Simulation summary

At the PBEsol's harmonic phonons, and in part a learned potential's expansion of a structure that it relaxed and DFT didn't level, ordered In0.75Ga0.25P [P-43m] shows a band-gap ZPR of -62 meV, a band gap renormalization at 300 K relative to the static lattice of -115 meV and a bandgap temperature coefficient dE_g/dT at 300 K of -0.281 meV/K.